| crystal | symmetry | case | method | calculated maximum bandgap in the neighbourhood of the Fermi energy [eV] | calculated HOMO-LUMO gap [eV] |
|---|---|---|---|---|---|
| CdZnSn2As4 | I-4 | Al substituting for Zn, 1 in 5 | hybrid DFT (HSE06) | 0.410 | 0.000 |
| indium gallium aluminum antimonide InGaAl4Sb6 | P1, triclinic | neutral aluminum vacancy defect (Vac_Al) (site 4 of 4), 24-atom cell | hybrid DFT (HSE06) | 0.721 | 0.000 |